Simulation summary

compound; space group; functional; density of states at the Fermi level [per eV per atom]
Ca2NiZn; P2_1/m, #11; r2SCAN meta-GGA; 0.57
Sc4Mg3Ni; P4/mmm, #123; r2SCAN meta-GGA; 0.78
Y3CoGa3Ge2; P-62m, #189; r2SCAN meta-GGA; 0.27
YSc2Ni4Ge4; Immm, #71; r2SCAN meta-GGA; 0.39